Simulation summary

compound  space group  theory  remark  K2O–Na2O mixing energy (P42/mnm endmembers as reference) [meV/atom]
KNaO  Cmmm  RPA@r²SCAN  -  16.19
KNa7O4  Imm2  r²SCAN+rVV10  doubtful: it includes the strain energy of another functional's geometry  16.32